Simulation summary

With r2SCAN meta-GGA, we obtain for CuPO3F (space group P-1) a per-atom electron population of the occupied Cu(3d) states of 9.2, a DOS-weighted average of E − E_VBM over occupied Cu 3d states of -1.85 eV, a per-atom electron population of the occupied P(3p) states of 1.0, a DOS-weighted average of E − E_VBM over occupied P 3p states of -6.02 eV, a per-atom electron population of the occupied O(2p) states of 5.1 and a DOS-weighted average of E − E_VBM over occupied O 2p states of -3.65 eV. Calculations on Sr2CaSbN (space group P4/mmm) with r2SCAN+rVV10 yield a per-atom electron population of the occupied Sb(5s) states of 1.8, a DOS-weighted average of E − E_VBM over occupied Sb 5s states of -8.72 eV, a per-atom electron population of the occupied Sb(5p) states of 4.9, a DOS-weighted average of E − E_VBM over occupied Sb 5p states of -1.89 eV, a per-atom electron population of the occupied N(2p) states of 4.9 and a DOS-weighted average of E − E_VBM over occupied N 2p states of -1.37 eV. Calculations on YMnRuSi2 (space group I-4m2) with r2SCAN meta-GGA yield a Vzz(Ru) of 1.51 ×10²¹ V/m², a Ru quadrupolar asymmetry parameter ηQ of 0.00, a Ru quadrupolar coupling magnitude of 16.7 MHz, a highest Ru NQR frequency of 5.02 MHz, a Vzz(Si) of 1.62 ×10²¹ V/m² and a Si quadrupolar asymmetry parameter ηQ of 0.29. With r2SCAN+rVV10, we obtain for AsS2 (space group P-1) an electron effective mass of 0.73 m0. With r2SCAN meta-GGA, we obtain for Sc6ReO12 (space group R-3) a Re quadrupolar coupling magnitude of 1059 MHz and a highest Re NQR frequency of 318 MHz. Calculations on K3Sm2ErSe6 (space group C2/m) with r2SCAN+rVV10 yield an electron DOS mass mde of 1.4 m0, an effective DOS Nc (T = 300 K) of 4e+19 cm⁻³, an energy offset of the second conduction band from the first of 0.37 eV, an effective mass (holes) of 0.71 m0, a m*_DOS,h of 1.3 m0 and an effective density of states at the valence band edge at 300 K of 3.8e+19 cm⁻³. With r2SCAN meta-GGA, we obtain for Sc3HfAu4 (space group R-3m) a calculated VBM–CBM gap of 0.00 eV. With r2SCAN + SOC, we obtain for C15H17Cl2NO2 (space group P-1) a r2SCAN band gap with spin-orbit coupling of 2.46 eV.